r2SCAN+rVV10 gives a freestanding (0001)-oriented film of wurtzite ZnO (P63mc, 6 cation layers thick) (2×2 supercell, 1 OH⁻ adsorbed on the positive surface and as many H⁺ on the negative surface per 36 Å² cell) (remark: not checked against measurements) a spacing between cation layers 1 and 2 (counted from the polarization's positive face) of 2.520 Å, a spacing between cation layers 2 and 3 (counted from the polarization's positive face) of 2.543 Å, a spacing between cation layers 3 and 4 (counted from the polarization's positive face) of 2.551 Å, a spacing between cation layers 4 and 5 (counted from the polarization's positive face) of 2.550 Å and a spacing between cation layers 5 and 6 (counted from the polarization's positive face) of 2.559 Å. r2SCAN+rVV10 gives a suspended 6-cation-layer-thick membrane cut parallel to the (010) plane of polar orthorhombic HfO$_{2}$ (Pmn2_1) (2 adsorbed H$_{2}$O per face per 26 Å² surface unit cell, indices based on a 3.4 × 5.1 × 3.8 Å unit cell) (remark: not checked against measurements) a spacing between cation layers 1 and 2 (counted from the surface, mean of both faces) of 2.469 Å, a spacing between cation layers 2 and 3 (counted from the surface, mean of both faces) of 2.695 Å and a spacing between cation layers 3 and 4 (counted from the surface, mean of both faces) of 2.436 Å. r2SCAN+rVV10 predicts that a free-standing (111) film of 5 cation layers cut from non-polar orthorhombic (Pbcn) ZrO2 (indexed on a 5.0 × 5.6 × 5.2 Å cell, with 1 HF taken up on each face per 48 Å² cell) (remark: not checked against measurements; the Pbcn crystal isn't quite a minimum; it may have no barrier to the lower form; sensitive to the arrangement of H; only metastable) has a spacing between cation layers 1 and 2 (counted from the face with the higher vacuum level) of 2.851 Å, a spacing between cation layers 2 and 3 (counted from the face with the higher vacuum level) of 2.903 Å, a spacing between cation layers 3 and 4 (counted from the face with the higher vacuum level) of 2.963 Å and a spacing between cation layers 4 and 5 (counted from the face with the higher vacuum level) of 3.077 Å. r2SCAN+rVV10 predicts that a free-standing 4-cation-layer film of hexagonal P-3m1 La$_{2}$O$_{3}$ with (0001) faces (3 HCl adsorbed per side per 53 Å², (2×2) surface unit cell, indices of the 3.9 × 3.9 × 6.1 Å bulk cell) (remark: not checked against measurements; the film left that phase as it relaxed, and what it became depends on the search; the phase may yet survive in DFT; sensitive to the arrangement of H) has a spacing between cation layers 1 and 2 (counted from the face with the higher vacuum level) of 3.240 Å, a spacing between cation layers 2 and 3 (counted from the face with the higher vacuum level) of 3.151 Å and a spacing between cation layers 3 and 4 (counted from the face with the higher vacuum level) of 3.227 Å.